Computed values

formula, system, method, remark, "sum of the lowest formation energy and the long-range migration barrier, charge +1 [eV]"
a-InGaZnO₄:H_i, "168-atom sample no. 7, Fermi level at the conduction band minimum, against ½H2", DD-PBE0, "a learned potential made the glass; the activation energy is too high, to judge by measurements", 0.57